Computed values

| compound | space group | case | method | remark | result |
|---|---|---|---|---|---|
| LuPb3 | Pm-3m | - | DFT (r2SCAN) | - | magnetic moment 0.00 μB per atom |
| V₉CON₇ | #187 | - | DFT (r2SCAN) | - | incompressibility 345 GPa |
| CoYB₄ | #55 | - | DFT (r2SCAN) | - | density 5.56 g/cc; E_hull (compound itself excluded from the hull) -14 meV atom⁻¹; cohesive energy E_c 6.20 eV per atom; total density of states (TDOS) at E_F 0.06 per eV per atom |
| Zr₃SiO₈ | #121 | - | DFT (r2SCAN) | - | r2SCAN electronic dielectric constant 4.62 |
| Be₄HgTeSe₃ | #156 | - | DFT (r2SCAN) | - | E_form -0.66 eV per atom |
| AlZnON | #26 | - | hybrid DFT (HSE06) | - | magnetic moment 0.00 μB per atom |
| Li₂C₆H₂O₄·2H₂O | #12 | - | DFT (r2SCAN) | - | G-modulus 17 GPa; E 43 GPa |
| Na₂KPO₄ | #114 | - | DFT (r2SCAN) | - | incompressibility 39 GPa |
| NiCo₃Si₄ | #146 | - | DFT (r2SCAN) | - | density 6.79 g/cc; E_hull (compound itself excluded from the hull) 13 meV atom⁻¹; cohesive energy E_c 5.15 eV per atom; total density of states (TDOS) at E_F 0.41 per eV per atom |
| PtPdAg₂S₄ (0 1 0) surface | #55 | - | DFT (r2SCAN) | - | surface energy γ 0.65 J/m^2 |
| Y₂La₂O₅ | #166 | - | DFT (r2SCAN) | - | photon-energy span of the optically clear window above the lowest-lying plasmon mode 0.52 eV; energy width of the hyperbolic regime 0.75 eV; C*_ab 56; L* 70; redness (a*) 2; CIELAB yellow-blue coordinate b* 56 |
| Ta2As | P4/nmm | - | r²SCAN+rVV10 | - | G-modulus 85 GPa; E 212 GPa |
| NbHfAlO₆ | #14 | - | DFT (r2SCAN) | - | magnetic moment 0.00 μB per atom |
| Bi2Nb3Te5 | I-43m | temperature: 600, bands: hse06, carriers: electrons, doping: 19 | r²SCAN's bands fitted to HSE06's (with spin-orbit coupling) | - | E_g of the adopted band structure in HSE06 with spin-orbit interaction 0.83 eV |
| Ga₂GeS | #122 | - | hybrid DFT (HSE06) | - | magnetic moment 0.00 μB per atom |
| AlMgLiO₃ | #44 | temperature: 300, grain: 20 | hybrid DFT (HSE06) | - | c-axis lattice thermal conductivity at 300 K from the Boltzmann transport equation with HSE06 15.87 W m-1 K-1 |
| SnCa₃Te₄ (1 1 0) surface | #221 | - | DFT (r2SCAN) | - | surface energy γ 0.44 J/m^2 |
| V₂SiO₅ | #70 | temperature: 600 | DFT (r2SCAN) | without scattering by spins | LTC in the direction of easiest heat flow at 600 K from the phonon Boltzmann equation at the r2SCAN level 6.77 W m-1 K-1; direction-averaged phonon thermal conductivity of the isotopically pure crystal at 600 K from the Boltzmann transport equation with r2SCAN 5.53 W m-1 K-1; BTE-calculated LTC along the a axis at 600 K using r2SCAN 6.77 W m-1 K-1; lattice thermal cond. κ_latt ∥ b (T = 600 K, r2SCAN, Boltzmann eq.) 6.62 W m-1 K-1; lattice thermal conductivity along the c axis at 600 K (BTE, r2SCAN) 3.19 W m-1 K-1 |
| Sn₂Be₃P₄Se | #16 | - | DFT (r2SCAN) | - | r2SCAN electronic dielectric constant 8.82 |
| Ni₄O₅ (3 0 1) surface | #87 | - | DFT (r2SCAN) | - | electron work function 5.98 eV |
| Sr2AuScO4 | Imma | - | a fit to the RPA's screening (on r²SCAN's bands) | - | screening wave vector 1.34 Å⁻¹ |
| MgP₃Te | #4 | - | r²SCAN+rVV10 with independent particles and HSE06's gap | - | spread of the absorption onset energy E_onset between polarisations 1.48 eV; ε_∞ (IPA) 7.86; photovoltaic efficiency limit for an absorber thickness of 500 nm 25.2 %; α at λ = 589 nm 3.17 per μm |
| VTi₄C₅ | #166 | - | DFT (r2SCAN) | - | calculated bandgap 0.00 eV |
| ZnCa₃SrSi₇ | #187 | spin-orbit: if heavy | r²SCAN with the coupling to phonons | - | r2SCAN electronic specific heat coefficient γ, including any spin-orbit correction 27.83 mJ/(mol K²) |